Calculated properties

SevenNet-0 (machine-learned potential) run on Sn₂ScTaO₆ in P4/mmm finished: volume = 14 Å³ per atom
Stillinger-Weber (force field) run on Zn₂SSe in P-4m2 finished: volume = 21 Å³ per atom